DFT results

| compound | space group | method | remark | result |
|---|---|---|---|---|
| Bi12MnO20 | C2 | r²SCAN+U and PBEsol+U | signs depend on the cell's orientation | piezoelectric stress coefficient (e14) -0.13 C/m²; piezoelectric stress coefficient (e16) -0.92 C/m²; piezoelectric stress coefficient (e21) -1.13 C/m²; piezoelectric stress coefficient (e22) -0.75 C/m²; piezoelectric stress coefficient (e23) 0.91 C/m²; piezoelectric stress coefficient (e25) 0.18 C/m² |
| Dy3CuSnS7 | P63 | r2SCAN | signs depend on the cell's orientation | piezoelectric stress coefficient (e14) 0.08 C/m²; piezoelectric stress coefficient (e15) 0.18 C/m²; piezoelectric stress coefficient (e31) 0.08 C/m²; piezoelectric stress coefficient (e33) -0.84 C/m² |
| Cu2CdSiTe2S2 | C2 | r2SCAN | signs depend on the cell's orientation | piezoelectric stress coefficient (e14) 0.04 C/m²; piezoelectric stress coefficient (e16) 0.12 C/m²; piezoelectric stress coefficient (e21) 0.19 C/m²; piezoelectric stress coefficient (e22) 0.12 C/m²; piezoelectric stress coefficient (e23) -0.05 C/m²; piezoelectric stress coefficient (e25) -0.04 C/m² |
| double perovskite NaGdMgWO6 | - | r²SCAN and HSE06 | signs depend on the cell's orientation | piezoelectric stress coefficient (e34) 0.51 C/m²; piezoelectric stress coefficient (e36) 0.01 C/m² |
| PZT 75/25 | Cm | r2SCAN | signs depend on the cell's orientation | piezoelectric stress coefficient (e31) 2.03 C/m²; piezoelectric stress coefficient (e32) 0.05 C/m²; piezoelectric stress coefficient (e33) -4.69 C/m²; piezoelectric stress coefficient (e35) 0.72 C/m² |
| BaLaAlO4 | P212121 | r2SCAN | signs depend on the cell's orientation | piezoelectric stress coefficient (e14) -0.07 C/m²; piezoelectric stress coefficient (e25) -0.13 C/m²; piezoelectric stress coefficient (e36) -0.01 C/m² |
| Ba3La4O9 | R3 | r2SCAN | signs depend on the cell's orientation | piezoelectric stress coefficient (e11) 0.17 C/m²; piezoelectric stress coefficient (e14) 0.13 C/m²; piezoelectric stress coefficient (e15) -0.20 C/m²; piezoelectric stress coefficient (e22) 0.01 C/m²; piezoelectric stress coefficient (e31) 0.04 C/m²; piezoelectric stress coefficient (e33) -0.97 C/m² |
| wurtzite beryllium selenide | - | r2SCAN | signs depend on the cell's orientation | piezoelectric stress coefficient (e15) 0.10 C/m²; piezoelectric stress coefficient (e31) 0.12 C/m²; piezoelectric stress coefficient (e33) -0.36 C/m² |
| Al2VO(BO3)2 | R32 | r²SCAN+U and HSE06 | signs depend on the cell's orientation | piezoelectric stress coefficient (e11) -0.18 C/m²; piezoelectric stress coefficient (e14) -0.01 C/m² |
| Mn2VO3(PO4) | Cm | r²SCAN+U and HSE06 | signs depend on the cell's orientation | piezoelectric stress coefficient (e31) -0.60 C/m²; piezoelectric stress coefficient (e32) -0.17 C/m²; piezoelectric stress coefficient (e33) 0.09 C/m²; piezoelectric stress coefficient (e35) 0.07 C/m² |
| TaV2O6 | P1 | r²SCAN+U and HSE06 | signs depend on the cell's orientation | piezoelectric stress coefficient (e31) -0.93 C/m²; piezoelectric stress coefficient (e32) -0.24 C/m²; piezoelectric stress coefficient (e33) -0.63 C/m²; piezoelectric stress coefficient (e34) -0.37 C/m²; piezoelectric stress coefficient (e35) -0.27 C/m²; piezoelectric stress coefficient (e36) 0.09 C/m² |
| Cd5SeS4 | R3m | r²SCAN+rVV10 and r²SCAN | signs depend on the cell's orientation | piezoelectric stress coefficient (e15) -0.18 C/m²; piezoelectric stress coefficient (e22) -0.26 C/m²; piezoelectric stress coefficient (e31) -0.17 C/m²; piezoelectric stress coefficient (e33) 0.37 C/m² |